First-principles data

Task: estimate the ωB97M-V//ωB97X-D3(BJ) result for gaseous HCl (name: hydrogen chloride) (remark: not checked against measurements; the ion is at best metastable).
Answer: adiabatic electron affinity (the anion is in loosely held pieces) -0.62 eV and anion vertical detachment energy (the anion is in loosely held pieces) 2.23 eV

Task: estimate the ωB97M-V//ωB97X-D3(BJ) result for gaseous (SiF3)2O (name: hexafluorodisiloxane) (remark: the ion is at best metastable).
Answer: adiabatic electron affinity -0.07 eV

Task: estimate the ωB97M-V//ωB97X-D3(BJ) result for gaseous Ti(NH2)(NMe2)2 (name: amidobis(dimethylamido)titanium) (remark: not checked against measurements; a ground state's spin is unsure; the ion is at best metastable).
Answer: adiabatic electron affinity -0.03 eV and anion vertical detachment energy 0.43 eV

Task: estimate the CCSD(T)//ωB97X-D3(BJ) result for gaseous nPr (name: propyl radical) (remark: the ion is at best metastable).
Answer: adiabatic electron affinity -0.02 eV

Q: What does ωB97M-V//ωB97X-D3(BJ) give for gaseous Co(CO)(NCMe) (name: (acetonitrile)(carbonyl)cobalt) (remark: not checked against measurements; a ground state's spin is unsure; spin-contaminated)?
A: The adiabatic electron affinity is 0.33 eV.

Q: What does ωB97M-V//ωB97X-D3(BJ) give for gaseous SiH2F2 (name: difluorosilane) (remark: the ion is at best metastable)?
A: The adiabatic electron affinity is -0.83 eV.

Task: estimate the ωB97M-V//ωB97X-D3(BJ) result for gaseous Zr(vinyl)3 (name: trivinylzirconium) (remark: not checked against measurements; a ground state's spin is unsure).
Answer: adiabatic electron affinity (the anion is rearranged) 0.34 eV

Task: estimate the PBE0-D3(BJ)//ωB97X-D3(BJ) result for gaseous (CF3)2C=CH2 (name: hexafluoroisobutene) (remark: this method's mean absolute error is over its lab check's limit).
Answer: adiabatic electron affinity 0.49 eV